Calculated properties

According to HSE06 on r2SCAN geometries, an O atom (bonded to 3 Ga; 2.95 Å from the defect) at interstitial H (charge +1; as a hydroxyl; nearest metals Ga at 2.4 Å, Ga at 2.4 Å, Ga at 2.6 Å, Ga at 2.7 Å and Ga at 3.4 Å) in Ga₂O₃ in the amorphous phase (remark: such values missed their lab check; a learned potential made the glass) has a quadrupole coupling C_Q of ¹⁷O of 6.43 MHz.